Simulation summary

CuNi₂Se₄ (copper nickel selenide) (space group Cmmm, #65) was studied in DFT-r2SCAN, where its Cu 3d PDOS at E_F (states/eV/Cu atom) equals 0.23, its Ni 3d PDOS at E_F (states/eV/Ni atom) equals 0.38 and its Se 4p PDOS at E_F (states/eV/Se atom) equals 0.36.